| Formula | Symmetry | System | Theory | Remark | Result | experimental value |
|---|---|---|---|---|---|---|
| beta-O2Te | - | at 6 GPa | rev-vdW-DF2 | - | conduction-band effective mass 0.47 m0 | - |
| LaOSe2Te | P4/nmm, no. 129 | - | DFT-LDA | - | density of electronic states g(E) within roughly 0.2 eV on either side of the Fermi level 0.165 states/eV per atom | - |
| MnMoRh2 | P4/mmm, no. 123 | - | DFT (PBEsol) | not the ground state | density of electronic states g(E) within roughly 0.4 eV on either side of the Fermi level 0.991 states/eV per atom; spin polarisation in the vicinity of the Fermi level 12.00 %; Hill-averaged shear modulus G_H 117.3 GPa; isotropic Young's modulus in the Voigt–Reuss–Hill (VRH) scheme 296.8 GPa; elastic tensor component C11 384.0 GPa; elastic tensor component C12 37.03 GPa | - |
| CaO3Ti | P4mm, no. 99 | - | DFT (PBEsol) | - | crystallographic density D_x 3.886 g/cm3; avg. NN distance r_NN 1.966 angstrom; unit-cell parameter a 3.801 angstrom; cell length c 4.021 angstrom; ⟨d_NN⟩ (Ca site, 12-fold coordination) 2.770 angstrom | CaO3Ti (orthorhombic phase II, Pnma): density = 4.1 g/cm³ (298 K) |